Q: What does one-shot HSE06 on r2SCAN+rVV10 orbitals and geometries give for a freestanding Hf0.5Zr0.5O2 membrane with (101) faces and 5 cation layers, derived from the centrosymmetric Pbcn polymorph (indexed with a = 4.9 Å, b = 5.7 Å, c = 5.2 Å, alternating Hf/Zr layers, no adsorbates) (remark: not checked against measurements; it may have no barrier to the lower form; only metastable)?
A: The surface energy (mean of both faces) is 1.59 J/m² and the energy relative to the bulk monoclinic (P21/c) phase is 894.4 meV per cation.

Task: estimate the one-shot HSE06 on r2SCAN+rVV10 orbitals and geometries result for a free-standing rutile (P42/mnm) SnO2(101) slab with 6 cation layers (before adsorption) (remark: not checked against measurements).
Answer: surface energy (mean of both faces) 1.64 J/m² and energy relative to the bulk rutile (P42/mnm) phase 463.9 meV per cation

Q: What does r2SCAN+rVV10 give for a free-standing (100) film of 8 cation layers cut from body-centred tetragonal (P42/mnm) ZnO (indexed on a 5.5 × 5.5 × 3.3 Å cell, bare) (remark: not checked against measurements)?
A: The surface energy (mean of both faces) is 0.92 J/m², the energy relative to the bulk wurtzite (P63mc) phase is 205.1 meV per cation, the energy of the crystal that it was cut from relative to the bulk wurtzite (P63mc) phase is 76.7 meV per cation and the magnitude of the difference between its faces' vacuum levels is 0.01 eV.

Q: What does PBEsol give for the (5 -1 1)-oriented surface of RuAl (ruthenium monoaluminide) [#221] (unreconstructed, vicinal to Al-ended (100), second lowest-energy edge termination in PBEsol at midway chemical potentials, whose least coordinated atom is Al with 4 neighbours, with 1 more Al atom per period than the crystal and its terraces would have) (remark: not checked against measurements)?
A: The surface energy (chemical potentials midway between the pure elements' limits) is 1.98 J/m².

Q: What does HSE06 on r2SCAN+rVV10 geometries give for an m-ZrO2 (100) slab in vacuum (P21/c, 6 cation layers) (p(1×2) cell, clean slab) (remark: not checked against measurements)?
A: The surface energy (mean of both faces) is 1.62 J/m², the energy relative to the bulk monoclinic (P21/c) phase is 467.3 meV per cation and the magnitude of the difference between its faces' vacuum levels is 0.00 eV.

Q: What does optB88-vdW//rev-vdW-DF2 give for a (3 1 0) slab of CoSi (cobalt monosilicide) [#198] (outer planes as cut: Co/Si/Co/Co at depths of 0.0/0.3/0.4/0.5 Å) (remark: not checked against measurements)?
A: The surface energy (at mid-range chemical potentials) is 2.47 J/m².

Q: What does r2SCAN+rVV10 give for C2/m β-Ga2O3 as a free-standing (010) film of 10 cation layers (orientation given for a 12.2 × 3.0 × 5.8 Å bulk cell, each surface carrying 2 adsorbed H2O per 69 Å²) (remark: this method missed its lab check)?
A: The surface energy (mean of both faces, relative to the crystal and free H2O at 0 K) is 0.91 J/m² and the energy change from the bare film (per H2O taken up, negative if favorable) is -1.884 eV.

Q: What does r2SCAN+rVV10//rev-vdW-DF2 give for a (2 0 1) slab of HfSi (hafnium monosilicide) [#62] (outer planes as cut: Si/Si/HfSi/Hf at depths of 0.0/0.3/0.9/1.5 Å, axes: 6.9 × 3.8 × 5.2 Å) (remark: not checked against measurements)?
A: The surface energy (at mid-range chemical potentials) is 2.52 J/m².

Q: What does LDA on r2SCAN+rVV10 geometries give for a free-standing (11-20)-cut membrane of corundum-structured Al2O3 (R-3c) comprising 6 cationic layers (indexed with a = 4.8 Å, b = 4.8 Å, c = 13.0 Å, O adatoms in a peroxo configuration, 1 per 36 Å² cell on each face) (remark: not checked against measurements)?
A: The surface energy (mean of both faces, relative to the crystal and free O2 at 0 K) is 2.35 J/m², the energy relative to the bulk α (corundum, R-3c) phase and free O2 at 0 K is 434.9 meV per cation, the energy change from the bare film (per O added as a peroxide, taking up O2, negative if favorable) is -0.115 eV and the magnitude of the difference between its faces' vacuum levels is 0.00 eV.

Task: estimate the LDA on r2SCAN+rVV10 geometries result for a freestanding HfO2 membrane with (111) faces and 5 cation layers, derived from the polar oIII polymorph (Pca2_1) (P ∥ c, 4 H2O(ads) per face and 1 H⁺ transferred (+ face → − face) per 45 Å² cell) (remark: not checked against measurements).
Answer: surface energy (mean of both faces, relative to the crystal and free H2O at 0 K) -0.75 J/m², energy relative to the bulk monoclinic (P21/c) phase and free H2O at 0 K -160.4 meV per cation, energy of the crystal that it was cut from relative to the bulk monoclinic (P21/c) phase 48.6 meV per cation and energy change from the bare film (per cell, taking up H2O, negative if favorable) -13.537 eV

Task: estimate the r2SCAN+rVV10 on rescaled PBEsol geometries result for the (331) surface of TiN [Fm-3m] (unreconstructed, vicinal to N-ended (111), second lowest-energy edge termination in PBEsol at midway chemical potentials, whose least coordinated atom is N with 2 neighbours, with 0.33 more N atoms per period than the crystal and its terraces would have) (remark: not checked against measurements; a single point with large forces left, so relaxing it would change the energy; run without spin, though a magnetic state lies lower; may include a rearrangement that the flat terrace's cell can't make).
Answer: surface energy (chemical potentials midway between the pure elements' limits) 5.11 J/m²

Q: What does optB88-vdW//rev-vdW-DF2 give for a (1 0 1) slab of Mo5Si3 (pentamolybdenum trisilicide) [#140] (outer planes as cut: Mo/Si/Mo/MoSi at depths of 0.0/0.4/0.6/0.8 Å, axes: 9.7 × 9.7 × 4.9 Å) (remark: not checked against measurements)?
A: The surface energy is 2.36 J/m².